Calculated properties

* InGa5Sb3Bi3 (Pmm2): PET-MAD-S 1.6 (machine-learned potential) atomic volume 31.5 A^3/atom
* Ag₂HgSnS₂Se₂ (P1): PET-OMAD-S (machine-learned potential) atomic volume 25.5 A^3/atom
* ordered Ta₀.₈Nb₀.₂C (I4/m): r2SCAN atomic volume 11.1 A^3/atom
* Ta₃MnIr₄ (Cmmm): PBEsol atomic volume 15.0 A^3/atom
* Zr₂S₃OI₄ (P1): r²SCAN+D3(BJ) atomic volume 29.8 A^3/atom
* scandium thiophosphate (P1̄): PET-OMat-S+D3(BJ) (machine-learned potential) atomic volume 21.2 A^3/atom
* SrLaCo₂O₅ (P4/mmm): r2SCAN atomic volume 12.6 A^3/atom
* Cu2HfSe3 (P21/m): r²SCAN+D3(BJ) atomic volume 21.3 A^3/atom